Calculated properties

formula  symmetry  case  method  remark  lattice thermal conductivity (LTC) with 1 × 10^17 defects/cm^3 at T = 300 K [W/m-K]  phonon heat conductivity for 1 × 10¹⁸ defects per cubic centimetre at 300 K [W/m-K]  lattice thermal conductivity (LTC) with 1 × 10^19 defects/cm^3 at T = 300 K [W/m-K]  lattice contribution to the thermal conductivity at 300 K with 1 × 10²⁰ defects per cm³ [W/m-K]
4H-silicon carbide  P63mc, hexagonal  tungsten at an interstitial site (W(i)), 4H, charge q = 0, isotropic average  PBEsol (partly with r2SCAN force constants) + T-matrix and Boltzmann transport  the same calculation in r2SCAN missed its lab check; from a small supercell, whose images affect the defect strongly; the force constants are rough  418  370  242  96.2